First-principles data

According to DFT-r2SCAN, a neutral vacant palladium site (VPd) in Pd<sub>2</sub>Au<sub>8</sub>Al [P-1] (supercell of 33 atoms) has a mean outward relaxation of the nearest neighbours around the defect of -0.035 angstrom and a maximum atomic displacement in the host lattice of 0.083 angstrom.